Calculated properties

LDA run on iron scandium nitride (FeSc3N) (Pm-3m, No. 221) finished: DOS within ~0.2 eV of EF = 0.998 states/eV per atom, spin polarization around the Fermi energy = -6.65 %, largest on-site spin moment = 1.808 μB
HSE06 run on lanthanum mercury sulfide (LaHgS2) (Pmma, No. 51) finished: DOS within ~0.2 eV of EF = 0.557 states/eV per atom